We ran PBEsol+DMFT at 600 K on Ni₂Mg₅O₈ (Immm) (double counting: following, kelvin: 600) and found that its magnetic ions' share of the states at the poorer edge of the gap by DMFT, taken as 0 if there is no gap or a wide band sets it is 1 %.
When Ir₄Cu₃O₁₂ (Im-3) (double counting: fixed, kelvin: 600) is calculated with PBEsol+DMFT at 600 K with a fixed double counting, the magnetic ions' share of the states at the poorer edge of the gap by DMFT, taken as 0 if there is no gap or a wide band sets it is 0.0 %.